{"formula": "clean (110) surface of tungsten", "case": "reaction [C5H14NSi]* + Ta(NMe2)5 → NMe2* + [C5H14NSi]Ta(NMe2)4* (Ta(NMe2)5 = pentakis(dimethylamido)tantalum) at a full inhibitor layer of (dimethylamino)trimethylsilane (bound by SiMe3(NMe2) → SiC5H14N* + ½ H2; 2.0 per nm²), surface cell area 1.48 nm², p = 10 Pa", "xc": "transition-state theory on r²SCAN+rVV10", "remark": "not checked against measurements; from a constrained structure, not a true saddle; the final products' energy is unknown; with estimated vibrations", "base-10 logarithm of the per-site net rate in s⁻¹ at 150 °C, assuming no competing reactions": -52.5, "base-10 logarithm of the per-site net rate in s⁻¹ at 250 °C, assuming no competing reactions": -43.7, "base-10 logarithm of the per-site net rate in s⁻¹ at 350 °C, assuming no competing reactions": -37.7}
{"formula": "bare Ru(0001)", "case": "reaction Ru(tmm)(CO)3 → Ru(tmm)(CO)2* + CO* (Ru(tmm)(CO)3 = tricarbonyl(trimethylenemethane)ruthenium) at a full inhibitor layer of hexanethiol (bound by HexSH → C6H13S* + ½ H2; 5.7 per nm²), less one molecule per cell,, 1.57 nm² cell, gas at 10 Pa", "xc": "transition-state theory on r²SCAN+rVV10", "remark": "not checked against measurements; from a constrained structure, not a true saddle; the inhibitors move aside, over an unknown barrier; the top may be a constrained point on the way into the layer; with estimated vibrations", "base-10 logarithm of the per-site net rate in s⁻¹ at 150 °C, assuming no competing reactions": -6.3, "base-10 logarithm of the per-site net rate in s⁻¹ at 250 °C, assuming no competing reactions": -5.2, "base-10 logarithm of the per-site net rate in s⁻¹ at 350 °C, assuming no competing reactions": -5.0}
{"formula": "amorphous Si3N4 with 4.3 NH2 and 4.3 NH per nm²", "case": "reaction [C2H3O2]* + MoO2Cl2 → Cl* + [C2H3O2]MoO2Cl at a full inhibitor layer of acetic acid (bound by AcOH + NH2* → C2H3O2* + NH3; 4.3 per nm²), less one molecule per cell,, 1.16 nm² cell, gas at 10 Pa", "xc": "transition-state theory on rev-vdW-DF2//r²SCAN+rVV10", "remark": "not checked against measurements; from a constrained structure, not a true saddle; its edge-sharing tetrahedra may be unusually reactive; one patch of a glass that a learned potential made; the slab has a lower form; with estimated vibrations", "base-10 logarithm of the per-site net rate in s⁻¹ at 250 °C, assuming no competing reactions": -7.6, "base-10 logarithm of the per-site net rate in s⁻¹ at 400 °C, assuming no competing reactions": -6.0, "base-10 logarithm of the per-site net rate in s⁻¹ at 550 °C, assuming no competing reactions": -5.0}
{"formula": "a-SiO2 with an OH site density of 4.1 sites/nm²", "case": "reaction O-H* + Mo(NtBu)2(NMe2)2 → O-Mo(NtBu)2(NMe2)* + HNMe2 (Mo(NtBu)2(NMe2)2 = bis(tert-butylimido)bis(dimethylamido)molybdenum) at a full inhibitor layer of butylphosphonic acid (bound by BuPO3H2 + OH* → PC4H10O3* + H2O; 3.4 per nm²), surface cell area 1.45 nm², p = 10 Pa", "xc": "transition-state theory on rev-vdW-DF2//r²SCAN+rVV10", "remark": "not checked against measurements; from a constrained structure, not a true saddle; one patch of a glass that a learned potential made; the final products' energy is unknown; the slab has a lower form; with estimated vibrations", "base-10 logarithm of the per-site net rate in s⁻¹ at 150 °C, assuming no competing reactions": -61.4, "base-10 logarithm of the per-site net rate in s⁻¹ at 250 °C, assuming no competing reactions": -51.2, "base-10 logarithm of the per-site net rate in s⁻¹ at 350 °C, assuming no competing reactions": -44.3}
{"formula": "a-HfO2 with an OH site density of 6.7 sites/nm²", "case": "reaction HfCl4 → HfCl3* + Cl* at a full inhibitor layer of methanesulfonic acid (bound by MeSO3H + OH* → CH3SO3* + H2O; 4.2 per nm²), less one molecule per cell,, surface cell area 1.19 nm², p = 10 Pa", "xc": "transition-state theory on r²SCAN+rVV10", "remark": "not checked against measurements; one patch of a glass that a learned potential made; other bonds change too; the product can fall back, so it assumes a further step that takes 1 s; the reference layer relaxed to a lower form; with estimated vibrations", "base-10 logarithm of the per-site net rate in s⁻¹ at 150 °C, assuming no competing reactions": -9.1, "base-10 logarithm of the per-site net rate in s⁻¹ at 250 °C, assuming no competing reactions": -9.0, "base-10 logarithm of the per-site net rate in s⁻¹ at 350 °C, assuming no competing reactions": -9.7}